| compound | symmetry | case | theory | d_min(Ni–P), q = 0 [angstrom] | off-centre displacement of the Ni atom at charge 0 [angstrom] | d_min(Ni–P), q = -1 [angstrom] | off-centre displacement of the Ni atom at charge -1 [angstrom] | d_min(Ni–P), q = -2 [angstrom] | off-centre displacement of the Ni atom at charge -2 [angstrom] |
|---|---|---|---|---|---|---|---|---|---|
| cubic Ga3AlP4 | #215 | nickel substitutional on aluminum, ordered phase of the alloy | hybrid DFT (HSE06) | 2.28 | 0.01 | 2.30 | 0.13 | 2.27 | 0.02 |